HSE06, as a correction to r2SCAN+rVV10 gives I4Pd4Te3 (011) [P-1, #2] an ionisation energy by HSE06 at the most stable face of 5.91 eV and an electron affinity by HSE06 of 4.81 eV. HSE06, as a correction to r2SCAN+rVV10 predicts that AgIn3Sb2Te2 (001) [P-4m2, #115] has an ionisation energy by HSE06 at the most stable face of 5.07 eV and an electron affinity by HSE06 of 4.45 eV.